Relaxed structures from a DFT study of the gas-phase ligand exchange Ir(cod)Cp + AlH3 → IrH(cod) + AlH2Cp; cod: 1,5-cyclooctadiene

They can include metastable forms and fragments. Learned potentials proposed many of the starting structures.

The reactants' complex (1 Al, 13 C, 20 H and 1 Ir atoms, singlet), relaxed in ωB97X-D3(BJ):
35
pbc="F F F"
Ir 0.544 0.06 0.477
C -1.49 0.451 0.88
H -1.668 0.401 1.961
C -1.42 -0.808 0.206
H -1.588 -1.694 0.827
C -1.873 -0.946 -1.25
H -2.699 -0.241 -1.432
H -2.286 -1.954 -1.39
C -0.725 -0.728 -2.247
H -1.085 -0.245 -3.175
H -0.315 -1.703 -2.543
C 0.4 0.104 -1.656
H 1.382 -0.065 -2.112
C 0.141 1.399 -1.11
H 0.966 2.118 -1.161
C -1.252 2.025 -1.09
H -1.838 1.647 -1.941
H -1.164 3.111 -1.246
C -1.964 1.746 0.241
H -3.063 1.736 0.121
H -1.737 2.56 0.948
C 1.412 -0.595 2.423
H 0.97 -1.37 3.045
C 2.392 -0.815 1.398
H 2.853 -1.766 1.139
C 2.691 0.453 0.807
H 3.394 0.625 -0.007
C 1.97 1.465 1.533
H 1.994 2.536 1.333
C 1.19 0.819 2.523
H 0.5 1.308 3.21
Al 0.784 -2.6 -0.134
H 0.946 -3.233 1.339
H 2.117 -2.571 -1.04
H -0.479 -3.231 -0.88

An intermediate (1 Al, 13 C, 20 H and 1 Ir atoms, singlet), relaxed in ωB97X-D3(BJ):
35
pbc="F F F"
Ir 0.248 0.492 0.158
C 0.064 -0.301 -1.798
H 1.018 -0.318 -2.336
C -0.596 0.986 -1.719
H -0.07 1.814 -2.205
C -2.119 1.132 -1.719
H -2.576 0.312 -2.295
H -2.396 2.054 -2.252
C -2.69 1.188 -0.293
H -3.741 0.846 -0.264
H -2.692 2.234 0.05
C -1.869 0.391 0.705
H -1.976 0.706 1.747
C -1.397 -0.914 0.484
H -1.158 -1.494 1.381
C -1.744 -1.738 -0.753
H -2.729 -1.425 -1.13
H -1.864 -2.79 -0.451
C -0.675 -1.627 -1.85
H -1.118 -1.798 -2.849
H 0.073 -2.424 -1.706
C 1.518 -1.202 0.994
H 0.934 -2.101 0.8
C 2.957 -1.136 0.692
H 3.446 -1.726 -0.086
C 3.554 -0.214 1.489
H 4.609 0.069 1.453
C 2.551 0.463 2.344
H 2.8 0.67 3.393
C 1.268 -0.287 2.056
H 0.487 -0.403 2.811
Al 1.826 1.956 1.258
H 1.695 1.138 -0.393
H 2.335 3.453 1.263
H 0.026 1.994 1.021
